DFT results

According to harmonic transition-state theory on rev-vdW-DF2, N2H4* dissociation to NH2NH* + H* on CO/Rh(111) with 9.9 CO species/nm² (supercell area of 1.01 nm²) (remark: this method missed its lab check on clean surfaces' barriers) has a log10 of the forward rate constant in s⁻¹ at 200 °C of 0.7, a log10 of the forward rate constant in s⁻¹ at 300 °C of 2.9, a log10 of the forward rate constant in s⁻¹ at 400 °C of 4.5 and a log10 of the reverse rate coefficient in s⁻¹ per surface site at 300 °C, for unit coverages of the reacting species of 5.5. According to harmonic transition-state theory on RPBE//rev-vdW-DF2, the I-elimination step SiIN(C(CH3)(NCH3))(CH3)(ad) → SiN(C(CH3)(NCH3))(CH3)(ad) + I(ad) on the Co/Si termination of CoSi2(110) (remark: the barrier may be too low, as DFT didn't follow the whole path) has a log10 of the forward rate constant in s⁻¹ at 200 °C of 7.0, a log10 of the forward rate constant in s⁻¹ at 300 °C of 7.9, a log10 of the forward rate constant in s⁻¹ at 400 °C of 8.6 and a log10 of the reverse rate coefficient in s⁻¹ per surface site at 300 °C, for unit coverages of the reacting species of -2.9. According to harmonic transition-state theory on r2SCAN+rVV10//rev-vdW-DF2, SiH2I2(ads) → SiH2I(ads) + I(ads) on acac-precovered (2.6 nm⁻²) Co/Si-terminated CoSi(100) (1.56 nm² cell, acac: acetylacetonate) (remark: the same calculation in rev-vdW-DF2 missed its lab check on clean surfaces' barriers; it may split as it lands; the slab's lower magnetic state isn't used) has a log10 of the forward rate constant in s⁻¹ at 200 °C of 9.6, a log10 of the forward rate constant in s⁻¹ at 300 °C of 10.2 and a log10 of the forward rate constant in s⁻¹ at 400 °C of 10.6. At the harmonic transition-state theory on r2SCAN+rVV10//rev-vdW-DF2 level, the elementary step MoO2(acac)2(ads) → MoO(acac)2(ads) + O(ads) on Si-precovered Mo(321) (5.4 Si per nm²) (1.67 nm² cell, acac: acetylacetonate) (remark: the same calculation in rev-vdW-DF2 missed its lab check on clean surfaces' barriers; may be too fast, as any rise to the separated fragments isn't counted) shows a log10 of the forward rate constant in s⁻¹ at 200 °C of 10.6, a log10 of the forward rate constant in s⁻¹ at 300 °C of 10.9, a log10 of the forward rate constant in s⁻¹ at 400 °C of 11.1 and a log10 of the probability of reaction per surface impingement from the gas at 300 °C of 0.0. At the harmonic transition-state theory on RPBE//rev-vdW-DF2 level, cyclo[CH2CH2CH2CH2CH2]_ads → cyclo[CH2CH2CH2CH2CH]_ads + H_ads at the Al/Ru-terminated RuAl(110) surface (remark: the reactant is unbound in this method, so this means little) shows a log10 of the forward rate constant in s⁻¹ at 200 °C of 4.4, a log10 of the forward rate constant in s⁻¹ at 300 °C of 5.8 and a log10 of the forward rate constant in s⁻¹ at 400 °C of 6.9. According to harmonic transition-state theory on optB88-vdW//rev-vdW-DF2, the reaction SiH3N(CH3)2* → N(CH3)2* + SiH3* on Si-terminated NiSi2(111) precovered with 5.2 CH2CHCH2 per nm² (1.15 nm² cell) (remark: the same calculation in rev-vdW-DF2 missed its lab check on clean surfaces' barriers; the surface itself rearranges; the layer has a lower arrangement that the search missed; the barrier may be too high, as the path starts above the reactants' lowest state; the search may have missed a lower arrangement of the layer; the path may rise further; only an estimate, as no saddle converged; may be too fast, as any rise to the separated fragments isn't counted) has a log10 of the forward rate constant in s⁻¹ at 200 °C of -17.1, a log10 of the forward rate constant in s⁻¹ at 300 °C of -12.4 and a log10 of the forward rate constant in s⁻¹ at 400 °C of -9.0. According to harmonic transition-state theory on r2SCAN+rVV10//rev-vdW-DF2, the CH3N(CH2)CH2* → CH2N(CH2)CH2* + H* step on the (001) face of Al/Cu-terminated η2-CuAl, indexed with b < c < a (remark: the same calculation in rev-vdW-DF2 missed its lab check on barriers) has a log10 of the forward rate constant in s⁻¹ at 200 °C of -1.0, a log10 of the forward rate constant in s⁻¹ at 300 °C of 1.5, a log10 of the forward rate constant in s⁻¹ at 400 °C of 3.3 and a log10 of the reverse rate coefficient in s⁻¹ per surface site at 300 °C, for unit coverages of the reacting species of 7.2. At the harmonic transition-state theory on r2SCAN+rVV10//rev-vdW-DF2 level, the reaction HCHO* → CH2* + O* on Ru(0001) precovered with 1.9 (EtCp) per nm² (1.59 nm² cell) (remark: the same calculation in rev-vdW-DF2 missed its lab check on clean surfaces' barriers) shows a log10 of the forward rate constant in s⁻¹ at 200 °C of 1.8, a log10 of the forward rate constant in s⁻¹ at 300 °C of 3.8 and a log10 of the forward rate constant in s⁻¹ at 400 °C of 5.3. According to harmonic transition-state theory on r2SCAN+rVV10//rev-vdW-DF2, CH3OH* dissociation to CH2OH* + H* on PF3/Ir(111) with 2.9 PF3 species/nm² (supercell area of 1.03 nm²) (remark: the same calculation in rev-vdW-DF2 missed its lab check on clean surfaces' barriers) has a log10 of the forward rate constant in s⁻¹ at 200 °C of 6.2, a log10 of the forward rate constant in s⁻¹ at 300 °C of 7.4, a log10 of the forward rate constant in s⁻¹ at 400 °C of 8.2 and a log10 of the reverse rate coefficient in s⁻¹ per surface site at 300 °C, for unit coverages of the reacting species of 4.9. At the harmonic transition-state theory on r2SCAN+rVV10//rev-vdW-DF2 level, the reaction Al(N(CH3)2)3* + Ni(tmeda)Cl2* → Al(N(CH3)2)3Cl* + Ni(tmeda)Cl* on Al-terminated NiAl(100) (tmeda: tetramethylethylenediamine) (remark: the same calculation in rev-vdW-DF2 missed its lab check on barriers; a much lower path may exist) shows a log10(kf/s⁻¹) at 200 °C, per site at unit coverages of -12.4, a log10(kf/s⁻¹) at 300 °C, per site at unit coverages of -7.7, a log10(kf/s⁻¹) at 400 °C, per site at unit coverages of -4.5 and a log10 of the reverse rate coefficient in s⁻¹ per surface site at 300 °C, for unit coverages of the reacting species of -6.1. According to harmonic transition-state theory on optB88-vdW//rev-vdW-DF2, the reaction AlCpCl* → Al(Cp)* + Cl* on Al/Cu-terminated θ-CuAl2(101) (remark: the same calculation in rev-vdW-DF2 missed its lab check on barriers) has a log10 of the forward rate constant in s⁻¹ at 200 °C of 11.5, a log10 of the forward rate constant in s⁻¹ at 300 °C of 11.6, a log10 of the forward rate constant in s⁻¹ at 400 °C of 11.7 and a log10 of the reverse rate coefficient in s⁻¹ per surface site at 300 °C, for unit coverages of the reacting species of 11.9. At the harmonic transition-state theory on RPBE//rev-vdW-DF2 level, the reaction Ti(N(CH3)2)2Cl2* → Ti(CH3NCH2)(N(CH3)2)Cl2* + H* on Al-terminated Al3Ti(110) precovered with 17.1 Al per nm² (supercell area of 1.4 nm²) (remark: may be too fast, as any rise to the separated fragments isn't counted; the reactant is unbound in this method, so this means little) shows a log10 of the forward rate constant in s⁻¹ at 200 °C of 3.0, a log10 of the forward rate constant in s⁻¹ at 300 °C of 4.7 and a log10 of the forward rate constant in s⁻¹ at 400 °C of 5.9. At the harmonic transition-state theory on r2SCAN+rVV10//rev-vdW-DF2 level, the elementary step cyclo[CH(SiH2)CHCHCHCH]* → (Cp)* + SiH2* on Mo/Si-terminated (110) tetragonal MoSi2 (remark: the same calculation in rev-vdW-DF2 missed its lab check on barriers) shows a log10 of the forward rate constant in s⁻¹ at 200 °C of 5.4, a log10 of the forward rate constant in s⁻¹ at 300 °C of 6.9, a log10 of the forward rate constant in s⁻¹ at 400 °C of 7.9 and a log10 of the reverse rate coefficient in s⁻¹ per surface site at 300 °C, for unit coverages of the reacting species of 6.9. At the harmonic transition-state theory on r2SCAN+rVV10//rev-vdW-DF2 level, the reaction Ti(N(CH3)2)2Cl2* → Ti(N(CH3)2)Cl2* + N(CH3)2* on Si-terminated C54-TiSi2(111) precovered with 5.1 I per nm² (1.36 nm² cell) (remark: the same calculation in rev-vdW-DF2 missed its lab check on clean surfaces' barriers; the surface itself rearranges; only an estimate, as no saddle converged; may be too fast, as any rise to the separated fragments isn't counted) shows a log10 of the forward rate constant in s⁻¹ at 200 °C of 1.6, a log10 of the forward rate constant in s⁻¹ at 300 °C of 3.2 and a log10 of the forward rate constant in s⁻¹ at 400 °C of 4.3. At the harmonic transition-state theory on optB88-vdW//rev-vdW-DF2 level, the surface reaction SiH3N(C(CH3)(NCH(CH3)2))(CH(CH3)2)(ads) → iPr-amd(ads) + SiH3(ads) on Cu(111) (iPr-amd: N,N'-diisopropylacetamidinate) (remark: the same calculation in rev-vdW-DF2 missed its lab check on barriers; a lower, chelated state may have been missed) shows a log10 of the forward rate constant in s⁻¹ at 200 °C of 7.3, a log10 of the forward rate constant in s⁻¹ at 300 °C of 8.3 and a log10 of the forward rate constant in s⁻¹ at 400 °C of 8.9. At the harmonic transition-state theory on RPBE//rev-vdW-DF2 level, the cyclo[C(CH2)CCHCHCH]* → cyclo[C(CH)CCHCHCH]* + H* step on ZrSi2(021) (Si termination, axes c < a < b) (remark: the barrier may be far too high, as the path may not begin at the reactant's lowest pose) shows a log10 of the forward rate constant in s⁻¹ at 200 °C of 5.0, a log10 of the forward rate constant in s⁻¹ at 300 °C of 6.6, a log10 of the forward rate constant in s⁻¹ at 400 °C of 7.7 and a log10 of the reverse rate coefficient in s⁻¹ per surface site at 300 °C, for unit coverages of the reacting species of 2.3.